Q: What does DFT (PBE) give for Ca2Pd9B6 (P6/mmm)?
A: The density is 7.29 g/cm³, the energy above competing phases is 166 meV/atom, the cohesive energy is 4.68 eV/atom and the states at Fermi level is 0.26 per eV per atom.